Calculated properties

With r2SCAN on HSE06 geometries, we obtain for Li on Al's site next to a vacancy of N in wurtzite AlN [P63mc] (charge 0, spin 1/2, about Cs symmetry, nucleus: N with 4 Al at 1.84 to 1.93 Å, 3.14 Å from the atom with the most spin, mean of 2 alike) (remark: in a test radical the isotropic part was over 25% off the all-electron value) an isotropic hyperfine parameter A_iso of ¹⁴N of 5.99 MHz and a ¹⁴N anisotropic hyperfine constant b (A∥ = a + 2b) of 1.55 MHz.

Calculations on the reaction Ni(Cp)* → Ni* + (Cp)* on Ni/Si-terminated NiSi(111) precovered with 10.4 O per nm² (1.16 nm² cell) with r2SCAN+rVV10//rev-vdW-DF2 (remark: the same calculation in rev-vdW-DF2 missed its lab check on clean surfaces' barriers; the layer has a lower arrangement that the search missed; the saddle has no imaginary mode on a rigid slab; the surface itself rearranges; counts from the reactant's rearranged layer; the top may be too high, as its layer is in a higher form than the reactant's; the search may have missed a lower arrangement of the layer; may include a further rebuilding of the surface) yield a transition-state destabilization relative to the clean surface, both energies referenced to the gas (positive = less stable) of 0.28 eV.

With r2SCAN on HSE06 geometries, we obtain for a F–Cl defect pair (F_O–Cl_O) in sapphire (Al2O3) (charge +1, spin 1/2, about C1 symmetry, nucleus: O with 4 Al at 1.83 to 2.04 Å, 2.04 Å from the atom with the most spin) (remark: this charge is never the stable one) an eQV_zz/h at the ¹⁷O nucleus of 3.04 MHz and a Voronoi atomic spin population ρ of 0.085 electrons.

Calculations on the (111) face of HfN [Fm-3m] (15.7 Å slab, with a stepped cut in a cell of 3.20 × 5.54 Å, for the N atom 2.35 Å below the outermost atom) with r²SCAN (remark: r2SCAN probably overstates the clean faces' magnetism) yield a QTAIM atomic charge of -1.92 e and a nearest N–Hf separation of 2.232 angstrom.

Calculations on Ce substituting for In (Ce_In) in ZnInGaO4 [R3m] (ordered model, charge +1, no free-carrier scattering, 1e20 defects/cm³) with HSE06 (partly with r2SCAN force constants) + T-matrix and Boltzmann transport (remark: the same calculation in r2SCAN missed its lab check on dopants that give free carriers; the defect's scattering is probably a little low; the real, disordered material conducts heat much less well) yield a ⟨τph-def⁻¹⟩ at 0.5 THz (IFC perturbation only) of 0.0090 ns⁻¹, a ⟨τph-def⁻¹⟩ at 1 THz (IFC perturbation only) of 0.13 ns⁻¹, a ⟨τph-def⁻¹⟩ at 1.5 THz (IFC perturbation only) of 0.65 ns⁻¹, a ⟨τph-def⁻¹⟩ at 2 THz (IFC perturbation only) of 2.1 ns⁻¹, a ⟨τph-def⁻¹⟩ at 3 THz (IFC perturbation only) of 41 ns⁻¹ and a ⟨τph-def⁻¹⟩ at 4 THz (IFC perturbation only) of 43 ns⁻¹.

With HSE, we obtain for O vacancy near the amorphous HfO2/amorphous SiO2 interface (0.8 Å into the amorphous SiO2 from interface 1) (remark: one site in one model; a metastable level; a nearby site is lower; a lower state of another sort isn't counted; includes a wider rearrangement of the stack; an unsure charge correction; this method missed its lab check) a (-1/-2) charge transition level above the a-HfO2 VBM of 4.10 eV.

Calculations on Sc on Hf's site next to W on Hf's site in monoclinic HfO2 [P21/c] (charge +2, spin 1/2, about C1 symmetry, nucleus: O with 1 W at 1.98 Å, 1 Hf at 2.10 Å and 1 Sc at 2.10 Å, 2.75 Å from the atom with the most spin) with HSE yield a p-orbital spin population in the atom's PAW sphere of 0.022 electrons.

With HSE06-D3(BJ)//r2SCAN+rVV10, we obtain for the reaction O-Fe(iPr-amd)* + H2O + H2O → O-Fe(OH)* + HiPr-amd + H2O (co-reactant's ligand exchange; following O-H* + Fe(iPr-amd)2 → O-Fe(iPr-amd)* + HiPr-amd; the grafted Fe is bonded to one O and one OH of the surface; iPr-amd = N,N'-diisopropylacetamidinato) on α-cristobalite SiO2(101) surface with a single-silanol density of 4.9 nm⁻² (1.63 nm² cell) (remark: not checked against measurements) a ΔE_coads, both molecules before reaction, negative means bound of -1.34 eV, an energy of the separated products relative to the separated reactants of 0.81 eV, a best-site reaction energy including product desorption, from separated reactants to separated products (best of the sites found) of 0.47 eV, a pre-desorption reaction energy, from separated reactants to adsorbed products of -1.34 eV and a desorption energy E_des of both volatile products of 2.16 eV.

With PBEsol on rescaled r2SCAN geometries, we obtain for a freestanding 0.75-nm-thick (101)-oriented thin film of CuAl2 [I4/mcm] (12 atomic layers, both faces Al-terminated and cut 0.34 Å above the next Cu layer, with 4.3 O atoms/nm² adsorbed in an ordered layer on the top face) a density of states at the Fermi energy per conductor atom of 0.259 states/(eV atom).

Calculations on the gas-phase protolysis MoOF4 + (CH3)3CNH2 → MoO((CH3)3CNH)F3 + HF with ωB97X-D3(BJ) yield a Mo-N distance (new bond, first product) of 1.88 angstrom, a Mayer bond order of the new Mo-N bond in the first product of 1.24, a q_Mo (Hirshfeld, product 1) of 0.99 e, a r(H–F) for the bond formed in the second product of 0.93 angstrom and a Mayer bond order (MBO) of the newly formed H–F bond in the second product of 0.97.

With HSE, we obtain for Rh at an interstitial site (Rh_i) in GaN (charge 0, spin 1/2, about C1 symmetry, nucleus: Rh with 3 N at 1.92 to 2.29 Å and 5 Ga at 2.21 to 2.62 Å, part of the defect and with the most spin) (remark: transition-metal guests' couplings missed their lab check; the orbital term is left out, and may be large) an A_iso(¹⁰³Rh) of 38.9 MHz and an anisotropic ¹⁰³Rh hyperfine constant b (A∥ = a + 2b) of 19.8 MHz.

With GGA-PBEsol, we obtain for wurtzite ZnO alloyed with Na and In at 8.33% and 8.33% of the cation sites, respectively (stress-free, one quasi-random Zn40Na4In4O48 cell, lowest unconstrained path found for polarization reversal in 48 formula units) (remark: not checked against measurements) a polarization switching barrier of 49.7 meV per formula unit.

With r2SCAN+rVV10, we obtain for atomic silicon at the coherent boundary between (111)-oriented Cu and two-layer h-BN (one solute atom per 0.66 nm², matched at 1:1 surface cells, rotated by 0°, BN strained by 0.7% and 0.7%) (remark: the same calculation in r2SCAN missed its lab check; an idealized interface, with no sites tried inside the BN; includes a transfer of charge that parted faces wouldn't have) a ΔW_sep per solute atom (Rice-Wang), solute on the BN fracture surface, negative for embrittlement of 4.86 eV and a shift in the work of separation per unit interface area due to segregation, for cleavage leaving the solute on BN of 1.18 J m⁻².

With HSE, we obtain for a vacancy–Mg defect pair (V_O–Mg_Sc) in C-type Sc2O3 (in its lowest form at each charge) (remark: not checked against measurements) a (-/0) CTL above the VBM of 4.66 eV, a pressure coefficient of the energy separation from the VBM up to the (0/-1) level of 5 meV/GPa and a pressure derivative of the (0/-1) level depth below the conduction-band minimum of 3 meV/GPa.

With optB86b-vdW on r2SCAN geometries, we obtain for Zr on Au's site in AuAl2 [Fm-3m] (rich limits set by the pure elements or spontaneous vacancies, ignoring other compounds) (remark: not checked against measurements) a solution energy of Zr under Au-rich conditions, relative to bulk Zr of 3.31 eV and a solution energy of Zr under Al-rich conditions, relative to bulk Zr of 1.99 eV.

Calculations on an Y atom dissolved interstitially in amorphous SiOCN with 11% H content (mean over cells' lowest sites) with DD-PBE0 on r2SCAN geometries (remark: not checked against measurements; the glass is a bond-switching model; charge or spin leaves the guest in some cells) yield a (0/+) CTL above the VBM of 5.02 eV.

With HSE, we obtain for a Mg–Mg defect pair (Mg_Si–Mg_Si) in 4H-SiC (in its lowest form at each charge) (remark: the spin is unsure; not checked against measurements) a (0/+) CTL above the VBM of 0.35 eV, a pressure coefficient of the energy separation from the VBM up to the (+1/0) level of 0 meV/GPa and a pressure derivative of the (+1/0) level depth below the conduction-band minimum of 3 meV/GPa.

Calculations on the reaction Ru(dmbd)(CO)3* → Ru(CH3C(CH2)C(CH2)CH2)(CO)3* + H* on Al-terminated RuAl(100) precovered with 1.2 dmbd per nm² (1.61 nm² cell, dmbd: 2,3-dimethylbutadiene) with harmonic transition-state theory on rev-vdW-DF2 (remark: this method missed its lab check on clean surfaces' barriers; the barrier may be far too high, as the path may not begin at the reactant's lowest pose; may be too fast, as any rise to the separated fragments isn't counted) yield a decadic logarithm of the forward rate coefficient in s⁻¹ at 200 °C of -2.5, a decadic logarithm of the forward rate coefficient in s⁻¹ at 300 °C of 0.1 and a decadic logarithm of the forward rate coefficient in s⁻¹ at 400 °C of 1.9.

With r2SCAN-D4/SMD//B3LYP-D4, we obtain for aqueous-phase scission of the hafnium–oxygen bond in HfF3-OHf(OH)3 (a molecular model for HfO2) by HF (3 further explicit waters, etchant at 1 mol/L, a path on which the metal first binds the new group) (remark: this method missed its lab check; the metal has fewer neighbors than in many solids, so may react far more easily than its film; the metal may hold too few waters; ωB97M-V's barriers on metals are below measured ones; forms with a further bridge, which can be much lower, were left out) a ΔG‡ at 25 °C (maximum rise in G from the reactants or any prior minimum) of 59.7 kJ/mol and a common logarithm of the transition-state theory (TST) rate per bond per second in 1 molar etchant at 25 °C of 2.3.

With r2SCAN molecular dynamics, we obtain for the recoil ejection of H from the surface of initially bare Ge(100), with buckled dimers (p(2×2)), then modified (added HF: 0.8 per nm²) (kick along the outward normal to the H atom, which has 1 H-Ge bond to the surface and lies 0.14 Å below the highest atom, 1.28 nm² cell at 0 K) (remark: this method missed its lab check on differences between elements' cohesive energies; from the kinematics of one elastic head-on hit from behind, so not a sputtering threshold) a lowest helium-ion bombardment energy capable of producing the threshold recoil of 4.95 eV, a lowest neon-ion bombardment energy capable of producing the threshold recoil of 17.5 eV, a lowest argon-ion bombardment energy capable of producing the threshold recoil of 33.1 eV, a lowest krypton-ion bombardment energy capable of producing the threshold recoil of 67.7 eV, a lowest xenon-ion bombardment energy capable of producing the threshold recoil of 105 eV and an electron beam energy at the knock-on threshold of 1.46 keV.

Calculations on the reaction In* + N2H4(g) → In(N2H4)* at a top In atom (originally bonded to 6 F) on InF3(01-12) (1.17 nm² cell) with rev-vdW-DF2//r2SCAN+rVV10 (remark: not checked against measurements) yield a ligand uptake energy (negative = exothermic) of -1.49 eV.

With LAK on r2SCAN geometries, we obtain for P-doped InGaZnO4 (R3m, 11.1% of Zn sites substituted, 1.4×10²¹ cm⁻³) (crystal with Ga and Zn in separate layers, periodic array of neutral dopants, at the undoped r2SCAN lattice, site symmetry m, no spin-orbit coupling) (remark: the same calculation in HSE06 missed its lab check; the host is distorted throughout the cell; another form is close in energy, and other methods may prefer it) an optical effective mass along the c axis (undoped host, rigid bands, same electron concentration) of 0.518 mₑ and a rigid-band optical mass m*_opt perpendicular to c of the undoped crystal at matched electron density of 0.444 mₑ.

Calculations on the nonpolar orthorhombic Pbcn polymorph of Hf0.5Zr0.5O2 at cation fractions of 6.25% Ba and 6.25% W (stress-free, one quasi-random Hf14Zr14Ba2W2O64 cell) with GGA-PBEsol (remark: not checked against measurements) yield a shortest lattice parameter of the pseudocubic cell of 5.008 angstrom, a middle pseudocubic lattice parameter of 5.164 angstrom and a largest of the three pseudocubic cell lengths of 5.638 angstrom.

With harmonic transition-state theory on optB88-vdW//rev-vdW-DF2, we obtain for the reaction Ir(CH2CHCHCH2)(Cp)* + O* → Ir(CH2CHCHCH2)* + cyclo[CH(O)CHCHCHCH]* on Ir(100) (remark: the same calculation in rev-vdW-DF2 missed its lab check on barriers; the path may rise further; only an estimate, as no saddle converged) a common logarithm of the rate constant of the forward reaction in s⁻¹ per site, at 200 °C and unit coverages of 9.0, a common logarithm of the rate constant of the forward reaction in s⁻¹ per site, at 300 °C and unit coverages of 9.5, a common logarithm of the rate constant of the forward reaction in s⁻¹ per site, at 400 °C and unit coverages of 9.9 and a log10 of the reverse rate constant in s⁻¹ at 300 °C, per site at unit coverages of -19.5.

With PBE0-D3(BJ)//ωB97X-D3(BJ), we obtain for gaseous VCl3(NEt2)⁻ (triplet, anion of: trichloro(diethylamido)vanadium) (remark: the singlet is spin-contaminated, so the true gap is probably about twice this) a ΔE(triplet → singlet) excluding zero-point energy of 0.53 eV.

Calculations on S randomly substituted for Si in TiSi2 [Fddd] (2.9 per 100 lattice sites, or 4% of the Si sites) with GGA-PBEsol yield a typical nearest-neighbor distance d(S–S) of 4.78 angstrom, a typical nearest-neighbor distance from S to Ti of 2.46 angstrom, a typical nearest-neighbor distance from S to Si of 2.56 angstrom, a typical nearest-neighbor distance d(Ti–Ti) of 3.16 angstrom, a typical nearest-neighbor distance from Ti to Si of 2.53 angstrom and a typical nearest-neighbor distance d(Si–Si) of 2.50 angstrom.

With TASK on r2SCAN geometries, we obtain for P-4m2 GaAlAs2 with 3.4×10²⁰ Cd atoms/cm³ occupying 3.12% of the Ga positions (ordered alloy, periodic array of neutral dopants, at the undoped r2SCAN lattice, no spin-orbit coupling) (remark: not checked against measurements) a ratio of free-hole concentration to dopant concentration of 1.

Calculations on a Sn–Mg defect pair (Sn_In–Mg_In) in bixbyite In2O3 (charge +1, spin 1/2, on the In site with 6 O at a mean 2.18 Å and the In site with 6 O at a mean 2.19 Å, about C1 symmetry, nucleus: In with 6 O at 2.13 to 2.27 Å, 4.64 Å from the atom with the most spin) with PBEsol on HSE06 geometries (remark: the isotropic part lacks core polarization) yield an isotropic hyperfine coupling constant a_iso for ¹¹⁵In of -79.2 MHz and a ¹¹⁵In anisotropic HF coupling A_aniso (A∥ = A_iso + 2A_aniso) of 5.29 MHz.

Calculations on CH3Cl* on tetragonal MoSi2(110) (Mo/Si termination) with optB88-vdW//rev-vdW-DF2 (remark: the same calculation in rev-vdW-DF2 missed its lab check) yield an adsorption energy (negative values indicate binding) of -0.76 eV and a formation energy w.r.t. CH4(g) + HCl(g) + H2(g) of 0.07 eV.

With r²SCAN, we obtain for Cu substituting for Y (Cu_Y) in YAG (Y3Al5O12) [Ia-3d] (remark: the spin is unsure; this charge state isn't settled) an on-site magnetic moment of Cu in the -1 charge state, integrated over the PAW sphere of 0.64 μ_B.

Calculations on an H atom (neighbours Ga at 1.54 Å (which has 3 O); nearest O at 2.33 and 2.42 Å) at an O vacancy with one H 2.8 Å away (charge -1; as H on metal; the missing O was bonded to 3 Ga; the metals nearest to the vacant site are Ga at 1.5 Å, Ga at 1.6 Å, Ga at 2.3 Å, Ga at 2.9 Å and Ga at 3.1 Å) in amorphous Ga-Zn mixed oxide with a molar Ga-to-Zn ratio of 5:1 with HSE06 on r2SCAN geometries (remark: such values missed their lab check, which had only other elements; a learned potential made the glass; metals trap two of the electrons) yield a ²H quadrupole coupling C_Q (eQV_zz/h) of 0.082 MHz and an electric field gradient asymmetry parameter of 0.05.

With RPBE//rev-vdW-DF2, we obtain for the reaction HfCp2Cl2* → Hf(cyclo[CCHCHCHCH])CpCl2* + H* on Si-terminated HfSi(210) (axes b < c < a) (remark: this method puts whole depositions too far uphill; an adsorbate's ring lies on the surface, and has nearly left its metal) a reaction energy for separately adsorbed reactants and products of 0.36 eV.